Computed values

Zn₃HgSeTe₃ (Amm2) / r2SCAN+D4+SOC / me* 0.09 m_e